At the DFT (r2SCAN) level, hexagonal europium nickel boride (EuNi4B) (space group P6/mmm) shows a reflectivity (450 nm) of 54 %, a reflectivity (550 nm) of 59 %, a reflectivity (633 nm) of 57 % and a reflectivity (650 nm) of 56 %.

According to DFT (r2SCAN), cubic intermetallic HoCu4In (space group F-43m) has a reflectivity (450 nm) of 62 %, a reflectivity (550 nm) of 71 %, a reflectivity (633 nm) of 74 % and a reflectivity (650 nm) of 74 %.

According to DFT (r2SCAN), tetragonal barium palladium bismuth arsenide (BaPd4BiAs2) (space group P4/mmm) has a reflectivity (450 nm) of 40 %, a reflectivity (550 nm) of 53 %, a reflectivity (633 nm) of 64 % and a reflectivity (650 nm) of 66 %.

According to DFT (r2SCAN), Pd2CuZn3Al3 (space group P-62m) has a reflectivity (450 nm) of 62 %, a reflectivity (550 nm) of 64 %, a reflectivity (633 nm) of 66 % and a reflectivity (650 nm) of 66 %.

According to DFT (r2SCAN), tetragonal titanium copper silicide (TiCuSi2) (space group P4/nmm) has a reflectivity (450 nm) of 50 %, a reflectivity (550 nm) of 51 %, a reflectivity (633 nm) of 56 % and a reflectivity (650 nm) of 57 %.

At the DFT (r2SCAN) level, Mg2PtSi2 (space group P4/mbm) shows a reflectivity (450 nm) of 44 %, a reflectivity (550 nm) of 47 %, a reflectivity (633 nm) of 52 % and a reflectivity (650 nm) of 53 %.

At the DFT (r2SCAN) level, monoclinic As1 P2 S1 Y4 (space group P2/m) shows a reflectivity (450 nm) of 32 %, a reflectivity (550 nm) of 29 %, a reflectivity (633 nm) of 27 % and a reflectivity (650 nm) of 27 %.

According to DFT (r2SCAN), Sc2ZrZn5 (space group Amm2) has a reflectivity (450 nm) of 47 %, a reflectivity (550 nm) of 50 %, a reflectivity (633 nm) of 55 % and a reflectivity (650 nm) of 56 %.

At the DFT (r2SCAN) level, hexagonal intermetallic Sc3NiRu2In3 (space group P-62m) shows a reflectivity (450 nm) of 51 %, a reflectivity (550 nm) of 50 %, a reflectivity (633 nm) of 51 % and a reflectivity (650 nm) of 51 %.

According to r2SCAN+rVV10, monoclinic copper palladium telluride (CuPdTe4) (space group P2/m) has a reflectivity (450 nm) of 55 %, a reflectivity (550 nm) of 56 %, a reflectivity (633 nm) of 58 % and a reflectivity (650 nm) of 58 %.

According to DFT (r2SCAN), Sc2Co2Ge (space group Immm) has a reflectivity (450 nm) of 50 %, a reflectivity (550 nm) of 52 %, a reflectivity (633 nm) of 51 % and a reflectivity (650 nm) of 52 %.

According to r2SCAN+rVV10, Rb2SbBr6 (space group Fm-3m) has a reflectivity (450 nm) of 14 %, a reflectivity (550 nm) of 10 %, a reflectivity (633 nm) of 12 % and a reflectivity (650 nm) of 12 %.

According to DFT (r2SCAN), orthorhombic gold antimonide (Au4Sb) (space group Imma) has a reflectivity (450 nm) of 61 %, a reflectivity (550 nm) of 65 %, a reflectivity (633 nm) of 64 % and a reflectivity (650 nm) of 64 %.

According to r2SCAN+rVV10, monoclinic At1 C2 Sr2 (space group C2/c) has a reflectivity (450 nm) of 12 %, a reflectivity (550 nm) of 13 %, a reflectivity (633 nm) of 15 % and a reflectivity (650 nm) of 15 %.

According to DFT (r2SCAN), tetragonal intermetallic LiAcPt2In (space group I-4m2) has a reflectivity (450 nm) of 38 %, a reflectivity (550 nm) of 46 %, a reflectivity (633 nm) of 57 % and a reflectivity (650 nm) of 59 %.

According to DFT (r2SCAN), monoclinic intermetallic Ba2PtAuZn (space group P21/m) has a reflectivity (450 nm) of 41 %, a reflectivity (550 nm) of 44 %, a reflectivity (633 nm) of 48 % and a reflectivity (650 nm) of 50 %.

According to DFT (r2SCAN), tetragonal lanthanum gold gallium germanide (La2Au3Ga4Ge) (space group P-4m2) has a reflectivity (450 nm) of 52 %, a reflectivity (550 nm) of 56 %, a reflectivity (633 nm) of 56 % and a reflectivity (650 nm) of 57 %.

At the DFT (r2SCAN) level, tetragonal Cu3 O4 P1 (space group I-42m) shows a reflectivity (450 nm) of 13 %, a reflectivity (550 nm) of 13 %, a reflectivity (633 nm) of 13 % and a reflectivity (650 nm) of 13 %.

According to r2SCAN+rVV10, monoclinic niobium palladium telluride (NbPd2Te3) (space group P21/m) has a reflectivity (450 nm) of 46 %, a reflectivity (550 nm) of 46 %, a reflectivity (633 nm) of 43 % and a reflectivity (650 nm) of 42 %.

At the DFT (r2SCAN) level, monoclinic scandium tungsten ruthenium carbide (Sc2WRuC3) (space group Cm) shows a reflectivity (450 nm) of 40 %, a reflectivity (550 nm) of 47 %, a reflectivity (633 nm) of 51 % and a reflectivity (650 nm) of 51 %.

According to DFT (r2SCAN), tetragonal intermetallic Ca2Cu3AgSn4 (space group P-4m2) has a reflectivity (450 nm) of 46 %, a reflectivity (550 nm) of 40 %, a reflectivity (633 nm) of 63 % and a reflectivity (650 nm) of 65 %.

According to DFT (r2SCAN), ScZr3Ru4 (space group Pmmm) has a reflectivity (450 nm) of 47 %, a reflectivity (550 nm) of 48 %, a reflectivity (633 nm) of 54 % and a reflectivity (650 nm) of 54 %.

At the DFT (r2SCAN) level, BaSrSn6 (space group P-6m2) shows a reflectivity (450 nm) of 63 %, a reflectivity (550 nm) of 61 %, a reflectivity (633 nm) of 64 % and a reflectivity (650 nm) of 64 %.

At the DFT (r2SCAN) level, tetragonal intermetallic Sc2Ni9Cu (space group P4/mmm) shows a reflectivity (450 nm) of 57 %, a reflectivity (550 nm) of 58 %, a reflectivity (633 nm) of 63 % and a reflectivity (650 nm) of 64 %.

At the DFT (r2SCAN) level, monoclinic S2 Se1 Si1 Y4 (space group P2/m) shows a reflectivity (450 nm) of 26 %, a reflectivity (550 nm) of 30 %, a reflectivity (633 nm) of 28 % and a reflectivity (650 nm) of 27 %.

According to DFT (r2SCAN), tetragonal intermetallic Ca2Au4GaAl3 (space group P-4m2) has a reflectivity (450 nm) of 68 %, a reflectivity (550 nm) of 72 %, a reflectivity (633 nm) of 69 % and a reflectivity (650 nm) of 70 %.

According to DFT (r2SCAN), cubic intermetallic VFe4Pd (space group F-43m) has a reflectivity (450 nm) of 57 %, a reflectivity (550 nm) of 59 %, a reflectivity (633 nm) of 57 % and a reflectivity (650 nm) of 57 %.

According to DFT (r2SCAN), tetragonal strontium copper tin germanide (Sr2Cu4SnGe3) (space group P-4m2) has a reflectivity (450 nm) of 29 %, a reflectivity (550 nm) of 47 %, a reflectivity (633 nm) of 63 % and a reflectivity (650 nm) of 65 %.

According to DFT (r2SCAN), tetragonal intermetallic CaNi4Zn8 (space group I4/mmm) has a reflectivity (450 nm) of 55 %, a reflectivity (550 nm) of 54 %, a reflectivity (633 nm) of 56 % and a reflectivity (650 nm) of 56 %.

According to DFT (r2SCAN), MgCu6Zn5 (space group Cmmm) has a reflectivity (450 nm) of 44 %, a reflectivity (550 nm) of 72 %, a reflectivity (633 nm) of 93 % and a reflectivity (650 nm) of 94 %.

At the DFT (r2SCAN) level, DyRhSn (space group P-62m) shows a reflectivity (450 nm) of 48 %, a reflectivity (550 nm) of 48 %, a reflectivity (633 nm) of 46 % and a reflectivity (650 nm) of 45 %.

At the DFT (r2SCAN) level, NdMgPt (space group P-62m) shows a reflectivity (450 nm) of 49 %, a reflectivity (550 nm) of 61 %, a reflectivity (633 nm) of 58 % and a reflectivity (650 nm) of 57 %.